Calculated properties

At the ωB97M-V//ωB97X-D3(BJ) level, the gas-phase dissociative ionization e⁻ + CuCp(PF3) → CuCp⁺ + PF3 + 2 e⁻ (remark: not checked against measurements) shows a thermochemical threshold at 0 K of 9.24 eV.

At the B2GP-PLYP-D3(BJ)//ωB97X-D3(BJ) level, the gas-phase DEA reaction CoF2(OH) + e⁻ → CoF(OH) + F⁻ (remark: not checked against measurements; an electronic state is unsure) shows a thermochemical threshold at 0 K of -0.36 eV.

According to B2GP-PLYP-D3(BJ)//ωB97X-D3(BJ), the gas-phase dissociative ionization e⁻ + BH3(thf) → BH2(thf) + H⁺ + 2 e⁻ (thf: tetrahydrofuran) (remark: not checked against measurements) has a thermochemical threshold at 0 K of 17.82 eV.

According to ωB97M-V//ωB97X-D3(BJ), dissociative electron ionisation of an isolated CrOBr molecule into CrO⁺, atomic bromine and 2 outgoing electrons (remark: not checked against measurements) has a thermochemical threshold at 0 K of 11.66 eV.

At the r2SCAN-D4//ωB97X-D3(BJ) level, the gas-phase ion-pair formation e⁻ + MoO2Cl2(NHMe2) → MoOCl2(NHMe2)⁺ + O⁻ + e⁻ (remark: not checked against measurements) shows a thermochemical threshold at 0 K of 11.46 eV.

At the CCSD(T)//ωB97X-D3(BJ) level, the gas-phase dissociative ionization e⁻ + InH3(NMe3) → InH2(NMe3) + H⁺ + 2 e⁻ (remark: not checked against measurements) shows a thermochemical threshold at 0 K of 16.80 eV.

At the B2GP-PLYP-D3(BJ)//ωB97X-D3(BJ) level, dissociative electron ionisation of an isolated LaOCl molecule into LaCl⁺, atomic oxygen and 2 outgoing electrons (remark: not checked against measurements) shows a thermochemical threshold at 0 K of 13.28 eV.

At the r2SCAN-D4//ωB97X-D3(BJ) level, the gas-phase dissociative electron attachment e⁻ + TaCl4(OiPr) → TaCl3(OiPr)⁻ + Cl (remark: not checked against measurements) shows a thermochemical threshold at 0 K of 2.68 eV.

According to r2SCAN-D4//ωB97X-D3(BJ), the gas-phase dissociative ionization e⁻ + SiMeBr2 → SiBr2 + CH3⁺ + 2 e⁻ (remark: not checked against measurements) has a thermochemical threshold at 0 K of 12.27 eV.

At the r2SCAN-D4//ωB97X-D3(BJ) level, the gas-phase dissociative electron attachment e⁻ + Ta(NtBu)Cl → Ta(NtBu)⁻ + Cl (remark: not checked against measurements) shows a thermochemical threshold at 0 K of 4.20 eV.

According to r2SCAN-D4//ωB97X-D3(BJ), the gas-phase dissociative ionization e⁻ + AlMe2(SiCl3) → AlMe2⁺ + SiCl3 + 2 e⁻ (remark: not checked against measurements) has a thermochemical threshold at 0 K of 9.19 eV.

According to B2GP-PLYP-D3(BJ)//ωB97X-D3(BJ), the gas-phase dissociative electron attachment e⁻ + SOBr → SO + Br⁻ (remark: not checked against measurements) has a thermochemical threshold at 0 K of -1.54 eV.